Computed values

crystal & system & theory & largest pinhole diameter after desorption of the least strongly bound molecule [angstrom] & A$_{vdW}$/A$_{surface}$, with A$_{vdW}$ the area covered by the molecules' van der Waals spheres & D$_{max}$ of the openings in the layer [angstrom] & average elevation of the molecules' outermost atoms above the surface [angstrom] \\
\hline
clean Mo(110) & full inhibitor layer of 2,2,6,6-tetramethyl-3,5-heptanedione (enol) (bound by Hthd → C11H19O2* + ½ H2), 1.3 molecules per nm² in a 1.54 nm² surface cell & r2SCAN+rVV10 & 6.6 & 0.71 & 4.1 & 5.4 \\